{"formula": "wurtzite GaN containing 33.3 at.% lanthanum relative to total cations", "case": "(0001) film, in-plane biaxial strain +2%, a single quasi-random Ga32La16N48 configuration", "xc": "r²SCAN+rVV10", "average Bader charge per Ga atom [e]": 1.58, "average Bader charge per La atom [e]": 1.84, "average Bader charge per N atom [e]": -1.66}
{"formula": "GaN with 33.3% cation-site Y doping in the layered-hexagonal (h-BN-type) phase, layers held planar", "case": "on a wurtzite-phase (0001) template at +3% epitaxial strain, single quasirandom Ga32Y16N48 supercell", "xc": "r²SCAN+rVV10", "average Bader charge per Ga atom [e]": 1.62, "average Bader charge per Y atom [e]": 1.98, "average Bader charge per N atom [e]": -1.74}
{"formula": "Ga–Sc co-doped polar o-phase Hf0.5Zr0.5O2 (Pca2_1) with Ga on 3.12% and Sc on 3.12% of cation sites, compensated by vacancies on 1.56% of O sites", "case": "relaxed lattice parameters and positions (zero stress), one Hf15Zr15GaScO63 SQS, no configurational averaging", "xc": "r²SCAN+rVV10", "average Bader charge per Ga atom [e]": 1.99, "average Bader charge per Hf atom [e]": 2.73, "average Bader charge per Zr atom [e]": 2.69, "average Bader charge per Sc atom [e]": 2.13, "average Bader charge per O atom [e]": -1.35}
{"formula": "vacancy-compensated Be-doped zinc-blende GaN (12.5% of cation sites substituted, 4.17% of N sites vacant)", "case": "relaxed lattice parameters and positions (zero stress), one Ga42Be6N46 SQS, no configurational averaging", "xc": "r²SCAN+rVV10", "average Bader charge per Ga atom [e]": 1.63, "average Bader charge per Be atom [e]": 1.72, "average Bader charge per N atom [e]": -1.72}
{"formula": "wurtzite-structure GaN", "case": "film orientation (0001), biaxial strain ε = 0%", "xc": "r²SCAN+rVV10", "average Bader charge per Ga atom [e]": 1.67, "average Bader charge per N atom [e]": -1.67}
{"formula": "GaN with 8.33% cation-site Y doping in the layered-hexagonal (h-BN-type) phase, layers held planar", "case": "on a wurtzite-phase (0001) template at +1% epitaxial strain, single quasirandom Ga44Y4N48 supercell", "xc": "r²SCAN+rVV10", "average Bader charge per Ga atom [e]": 1.69, "average Bader charge per Y atom [e]": 2.00, "average Bader charge per N atom [e]": -1.71}
{"formula": "3.12 cat.% Ga + 3.12 cat.% Sc co-doped tetragonal ZrO2 (P42/nmc) with compensating O vacancies on 1.56% of O sites", "case": "relaxed lattice parameters and positions (zero stress), one Zr30GaScO63 SQS, no configurational averaging", "xc": "r²SCAN+rVV10", "average Bader charge per Ga atom [e]": 1.99, "average Bader charge per Zr atom [e]": 2.69, "average Bader charge per Sc atom [e]": 2.12, "average Bader charge per O atom [e]": -1.35}
{"formula": "rock salt GaN with Sc on 58.3% of the cation sites", "case": "stress-free, one quasi-random Sc28Ga20N48 cell", "xc": "r²SCAN+rVV10", "average Bader charge per Ga atom [e]": 1.67, "average Bader charge per Sc atom [e]": 1.91, "average Bader charge per N atom [e]": -1.81}
{"formula": "GaN:Zn,O (rock salt, Zn cation fraction 8.33%, O anion fraction 8.33%)", "case": "relaxed lattice parameters and positions (zero stress), one Ga44Zn4N44O4 SQS, no configurational averaging", "xc": "r²SCAN+rVV10", "average Bader charge per Ga atom [e]": 1.77, "average Bader charge per Zn atom [e]": 1.22, "average Bader charge per N atom [e]": -1.75, "average Bader charge per O atom [e]": -1.40}
{"formula": "wurtzite GaN containing 33.3 at.% gadolinium relative to total cations", "case": "(0001) film, in-plane biaxial strain -2%, a single quasi-random Ga32Gd16N48 configuration", "xc": "r²SCAN+rVV10", "average Bader charge per Ga atom [e]": 1.62, "average Bader charge per Gd atom [e]": 1.87, "average Bader charge per N atom [e]": -1.70}
{"formula": "wz-GaN:Mg,Zr with 12.5% Mg and 12.5% Zr as percentages of all cation sites", "case": "relaxed lattice parameters and positions (zero stress), one Ga36Mg6Zr6N48 SQS, no configurational averaging", "xc": "r²SCAN+rVV10", "average Bader charge per Ga atom [e]": 1.65, "average Bader charge per Zr atom [e]": 2.29, "average Bader charge per Mg atom [e]": 1.70, "average Bader charge per N atom [e]": -1.74}
{"formula": "charge-compensated Ga-doped tetragonal Hf0.5Zr0.5O2 (P42/nmc) with Ga on 6.25% of cation sites and vacancies on 1.56% of O sites", "case": "relaxed lattice parameters and positions (zero stress), one Hf15Zr15Ga2O63 SQS, no configurational averaging", "xc": "r²SCAN+rVV10", "average Bader charge per Ga atom [e]": 1.99, "average Bader charge per Hf atom [e]": 2.73, "average Bader charge per Zr atom [e]": 2.70, "average Bader charge per O atom [e]": -1.35}
{"formula": "cubic rock salt GaN:O (O on 6.25% of anion sites) with compensating cation vacancies on 2.08% of cation sites", "case": "Ga47N45O3 periodic cell, no epitaxial constraint, relaxed lattice", "xc": "r²SCAN+rVV10", "average Bader charge per Ga atom [e]": 1.77, "average Bader charge per N atom [e]": -1.76, "average Bader charge per O atom [e]": -1.39}
{"formula": "GaN:Mg,Ti (25 and 25 cat%, respectively), layered hexagonal structure with the layers fixed flat", "case": "relaxed lattice parameters and positions (zero stress), one Ga24Mg12Ti12N48 SQS, no configurational averaging", "xc": "r²SCAN+rVV10", "average Bader charge per Ga atom [e]": 1.70, "average Bader charge per Mg atom [e]": 1.71, "average Bader charge per Ti atom [e]": 2.05, "average Bader charge per N atom [e]": -1.79}
{"formula": "GaN with 8.33% cation-site La doping in the layered-hexagonal (h-BN-type) phase, layers held planar", "case": "on a wurtzite-phase (0001) template at 0% epitaxial strain, single quasirandom Ga44La4N48 supercell", "xc": "r²SCAN+rVV10", "average Bader charge per Ga atom [e]": 1.66, "average Bader charge per La atom [e]": 1.86, "average Bader charge per N atom [e]": -1.68}
{"formula": "layered hexagonal (held flat) GaN with In on 33.3% of the cation sites", "case": "clamped to the wurtzite phase's (0001) plane at +1% biaxial strain, one quasi-random Ga32In16N48 cell", "xc": "r²SCAN+rVV10", "average Bader charge per Ga atom [e]": 1.67, "average Bader charge per In atom [e]": 1.63, "average Bader charge per N atom [e]": -1.66}